Crystal, Symmetry, System, Method, Atomic volume [Å³ per atom]
trigonal O35 Zn36, P3m1, spin-unpolarized, DFT (r2SCAN), 11.8
Nb4VN6, P6322, -, DFT (r2SCAN), 10.8
La2NbO5, P4mm, -, DFT (r2SCAN), 18.1
tetragonal Ca3 O5 Ru1, P4/mbm, -, DFT (r2SCAN), 12.9
trigonal C1 K3 O3 Rb1 S1 Se1, P3m1, -, DFT (r2SCAN), 24.5
Cr2OsC, R-3m, -, DFT (r2SCAN), 10.9
orthorhombic C4 Fe1 Tm2, Ibam, -, DFT (r2SCAN), 12.3
tetragonal Cu1 O1 Sc1, P4/nmm, -, DFT (r2SCAN), 12.6
Be3Al2C3, P63/mmc, -, r²SCAN+rVV10, 8.8
tetragonal Co2 Fe1 Ru1 S5, I-4, -, r²SCAN+rVV10, 15.6
trigonal Al1 Ge2 Ni1, P3m1, -, DFT (r2SCAN), 17.4
tetragonal Co1 Hf1 V2, P4/nmm, -, DFT (r2SCAN), 14.9
Ti4Fe2AlC5, P63/mmc, -, DFT (r2SCAN), 10.4
monoclinic N5 Sc1 W2, Cm, -, DFT (r2SCAN), 13.9
orthorhombic Ga1 N4 Sb1 Zn2, Pmn21, -, r²SCAN+rVV10, 12.3
orthorhombic Ge3 Pd2 V1, Pnma, spin-unpolarized, DFT (r2SCAN), 15.6
trigonal Bi1 Mn2 O6, P-31m, -, r²SCAN+U, 11.1